DFT results

With r2SCAN+rVV10, we obtain for the RuMnNbTi (110) surface (space group F-43m, no. 216) (4.3 Å film) (remark: doubtful) a surface energy σ of 2.54 J/m².